Simulation summary

With hybrid DFT (HSE06), we obtain for a neutral Ca-on-Pt antisite defect in Ni6Pt2LaCaB2 (P6/mmm, #191) (supercell of 36 atoms) (remark: doubtful: the average over energy may be far from the value at the Fermi level itself, and can even change the other way) a DOS near E_F (about ±0.4 eV) of 0.267 states/eV per atom.

With DFT (LDA), we obtain for VPd3 (Pm-3m) (remark: doubtful: the average over energy may be far from the value at the Fermi level itself, and can even change the other way) a DOS near E_F (about ±0.4 eV) of 0.993 states/eV per atom and a spin polarisation in the vicinity of the Fermi level of 72.40 %.